Calculated properties

We ran rVV10 on an isolated sheet of Bi5Sb3S6Se6 and found that its formation energy from the elements is -0.30 eV atom⁻¹. We ran SevenNet-l3i5 (machine-learned potential) on monoclinic Be2Si2As3P (Pm, no. 6) and found that its mean atomic volume is 18.8 Å3/atom. When the point defect V_Cu^0 in hcp Cu (calculated in a cell of 36 atoms) is calculated with DFT (PBEsol), the electronic DOS in a window of about ±0.4 eV centered on the Fermi energy is 0.302 states/eV per atom. When hexagonal Ti3Se4 (P6_3/m, no. 176) is calculated with DFT (PBE), the electronic DOS in a window of about ±0.4 eV centered on the Fermi energy is 0.633 states/eV per atom.